According to LAK on r2SCAN geometries, an O atom (bonded to 2 Ga and 1 Zn; 2.84 Å from the defect) at an O vacancy holding one H (charge +1; as H on metal; the missing O was bonded to 3 In and 1 Ga; nearest metals Ga at 1.9 Å, In at 2.3 Å, In at 2.4 Å, In at 2.5 Å and In at 3.0 Å) in amorphous InGaZnO4 of low density (5.53 g/cm³) (remark: such values missed their lab check; a learned potential made the glass) has a C_Q (e²qQ/h) of ¹⁷O of 4.41 MHz.